First-principles data

crystal  symmetry  case  functional  remark  result
In$_4$AuTi$_5$ (110)  P4/mmm, no. 123  thickness t = 8.3 Å  DFT (r2SCAN)  -  work function 4.16 eV
Mn5PtNi6  Pmmm  -  DFT (PBEsol)  -  lattice constant a 3.312 Å; lattice constant b 5.358 Å; lattice constant c 8.040 Å
HfNa$_2$I$_6$  R-3, no. 148  -  r²SCAN+D3(BJ)  -  formation energy -1.50 eV per atom
titanium monoaluminide (TiAl)  Pmma, no. 51  -  AM05  -  density of states within about 0.2 eV of the Fermi level 1.087 states/eV per atom
RbCl$_2$F  P4/mmm, no. 123  -  DD-RSH-CAM  -  computed widest gap near the Fermi level 6.651 eV; computed gap between filled and empty levels 6.651 eV
double perovskite La$_2$MgGeO$_6$  -  W atom occupying a La lattice site ($\mathrm{W_{La}}$), site fraction 1/6  DFT (PBEsol)  -  net spin moment of the cell 3 μB; largest spin moment on one atom 2.104 μB
SnPb$_4$S$_4$Se (010)  Imm2, no. 44  thickness t = 5.9 Å  hybrid DFT (HSE06)  -  computed smallest direct gap 1.966 eV
Cu$_2$SiSe$_4$  I-42m, no. 121  neutral Cu on the Si site ($\mathrm{Cu_{Si}}$), 35-atom supercell  DFT (r2SCAN)  -  density of states within about 0.4 eV of the Fermi level 0.707 states/eV per atom
ruthenium triiodide (RuI$_3$)  P6$_3$/mcm, no. 193  neutral native I interstitial ($\mathrm{I_{i}}$), in the iodine-rich limit, using a cell of 24 atoms  rVV10  doubtful: the cells may differ in a second way, such as a distortion that only some of them made, so their differences needn't come from the stated change  formation energy 1.31 eV
SbSe$_{23}$Cl$_{12}$  Cm, no. 8  -  HSE06+D3(BJ)  -  computed widest gap near the Fermi level 0.765 eV; computed gap between filled and empty levels 0.000 eV
Ni$_3$Pd (010)  C2/m, no. 12  thickness t = 7.7 Å  DFT-LDA  -  work function 4.60 eV
Al$_{12}$NbZr$_3$  P4mm, no. 99  neutral Zr vacancy ($\mathrm{V_{Zr}}$) (site 1 of 3), 64-atom host supercell, chemical potentials taken from the elemental phases  DFT (PBEsol)  -  formation energy 2.71 eV
BaCa  P4/nmm  (110) surface, 9.9 Å film  DFT (r2SCAN)  -  density of states within about 0.2 eV of the Fermi level 1.391 states/eV per atom
Zn$_6$S$_2$Se$_3$Te  P-4m2, no. 115  neutral Te on the Se site ($\mathrm{Te_{Se}}$) (site 1 of 2), 24-atom host supercell, chemical potentials taken from the elemental phases  r²SCAN+D4+SOC  doubtful: it includes the strain energy of another functional's geometry  formation energy 0.65 eV
9M-barium iridium trioxide  -  Sb atom occupying an Ir lattice site ($\mathrm{Sb_{Ir}}$) (site 3 of 4), site fraction 1/6  HISS  -  net spin moment of the cell 2 μB; largest spin moment on one atom 0.899 μB
CrV$_2$Ti (110)  P4/mmm, no. 123  thickness t = 6.2 Å  DFT-LDA  doubtful: it includes the strain energy of another functional's geometry  surface energy 2.64 J/m²
δ-Pd2Al3  P-3m1  Ni substituting for Al (11-fold site), 1 in 27  HSEsol  -  density of states within about 0.4 eV of the Fermi level 0.222 states/eV per atom
Cu$_2$Ba$_3$Rb$_2$Sb$_2$S$_{10}$  P-1, no. 2  Cl atom occupying a S lattice site ($\mathrm{Cl_{S}}$) (next to 1 Sb), site fraction 1/20  DFT (r2SCAN)  -  net spin moment of the cell 1 μB; largest spin moment on one atom 0.254 μB
Al$_2$PtRh  Cmmm, no. 65  neutral Al on the Pt site ($\mathrm{Al_{Pt}}$), 32-atom supercell  MS-PBEl  -  density of states within about 0.4 eV of the Fermi level 0.319 states/eV per atom
PtFeHf$_2$Sb$_2$  I-42d, no. 122  neutral Hf on the Fe site ($\mathrm{Hf_{Fe}}$), 24-atom supercell  DFT (r2SCAN)  doubtful: the moment doesn't fit the electron count, so bands are partly filled on this k-mesh  computed gap between filled and empty levels 0.000 eV
FeMo5Co  Amm2  -  DFT (r2SCAN)  -  mean distance from Mo to its 8 nearest neighbours 2.671 Å
ZrHfN$_2$O (100)  I4mm, no. 107  thickness t = 4.0 Å  r²SCAN+SOC  doubtful: it includes the strain energy of another functional's geometry  surface energy 1.11 J/m²
ZnAuHf$_4$C$_2$  P-6m2, no. 187  -  DFT (r2SCAN)  -  volume 16.3 Å³ per atom
CaCsHF$_2$  P4/mmm, no. 123  Na atom occupying a Ca lattice site ($\mathrm{Na_{Ca}}$), site fraction 1/6  SevenNet-l3i5 (machine-learned potential)  -  substitution energy 2.64 eV